Simulation summary

Crystal & Symmetry & System & Functional & Remark & Surface energy [J/m²] & experiment \\
\hline
CoNi2Si6 & P-3m1 & (10-10) surface plane, 13.1 Å film & MACE-MPA-0 (machine-learned potential) & - & 1.43 & - \\
YSn3 & Pm-3m & (1 1 1) surface plane, 5.3 Å film & DFT (LDA) & - & 0.70 & - \\
L12 HfRh3 & - & (1 1 1) surface plane, 6.7 Å film & DFT-r2SCAN & - & 2.36 & - \\
Ca2Y2CAs2 & P-6m2 & (11-20) surface plane, 4.2 Å film & PET-OMat-S (machine-learned potential) & - & 0.58 & - \\
VNbSe4 & Cmmm & (1 0 0) surface plane, 4.3 Å film & DFT (LDA) & doubtful: it includes the strain energy of another functional's geometry & 0.86 & - \\
BeCo2Si & Fm-3m & (110) surface, 5.6 Å film & DFT-PBEsol & - & 2.69 & - \\
zinc-blende BSb & - & (1 1 0) surface plane, 3.7 Å film & vdW-DF-cx & doubtful: it includes the strain energy of another functional's geometry & 1.15 & - \\
NiAl3 & R-3m & (11-20) surface plane, 5.7 Å film & DFT-PBEsol & - & 1.43 & - \\
layered hexagonal AlN & - & (0001) surface plane, 6.3 Å film & DFT (LDA) & doubtful: it includes the strain energy of another functional's geometry & 1.15 & - \\
MgZn2-type ZrRu2 & - & (10-10) surface plane, 13.3 Å film & DFT-PBE & doubtful: it includes the strain energy of another functional's geometry & 2.57 & - \\
hcp Ag & - & (0001) surface plane, 7.1 Å film & PET-MAD-S 1.6 (machine-learned potential) & - & 0.91 & Ag (Fm-3m): mean surface energy = 1.14 J/m² (crystal-vapor) \\
tetragonal AgInSe2 & - & (1 1 0) surface plane, 8.8 Å film & DFT-PBEsol & doubtful: it includes the strain energy of another functional's geometry & 0.37 & - \\
InGa2P3 & Cmc2_1 & (1 1 0) surface plane, 3.9 Å film & DFT-PBE & - & 0.47 & - \\
InGaS3 & Cm & (0 1 0) surface plane, 7.7 Å film & DFT-r2SCAN & doubtful: it includes the strain energy of another functional's geometry & 0.35 & - \\
CaSeO3 & Pnma & (1 1 0) surface plane, 5.2 Å film & PET-MAD-S 1.6+D3(BJ) (machine-learned potential) & - & 0.52 & - \\
In5PAs4 & R3m & (11-20) surface plane, 6.4 Å film & DFT-r2SCAN & - & 0.63 & - \\
FeB-type HfSi & Pnma & (100) surface, 3.4 Å film & r²SCAN+rVV10 & doubtful: it includes the strain energy of another functional's geometry & 2.75 & - \\
Zr2N & P4_2/mnm & (0 0 1) surface plane, 4.9 Å film & DFT (LDA) & doubtful: it includes the strain energy of another functional's geometry & 2.62 & - \\
CuInSe2 & P3m1 & (11-20) surface plane, 6.1 Å film & PBE+D3(BJ) & doubtful: it includes the strain energy of another functional's geometry & 0.48 & - \\
HfTiNbN3 & Imm2 & (0 1 0) surface plane, 6.5 Å film & DFT-PBE & doubtful: it includes the strain energy of another functional's geometry & 1.41 & - \\
hexagonal ReB2 & P63/mmc & (10-10) surface, 7.6 Å film & PET-OMat-S (machine-learned potential) & - & 3.10 & - \\
Zn2CdHg3Te6 & Cm & (0 1 0) surface plane, 20.1 Å film & DFT-PBEsol & - & 0.19 & - \\
LiF & Fm-3m & (110) surface, 7.2 Å film & PBE+D3(BJ) & doubtful: it includes the strain energy of another functional's geometry & 1.13 & LiF (Fm-3m): surface energy = 0.34 J/m² (single crystal, solid-vapour) \\
CoNiSi2 & P2_1 & (0 0 1) surface plane, 13.3 Å film & revPBE & doubtful: it includes the strain energy of another functional's geometry & 1.16 & - \\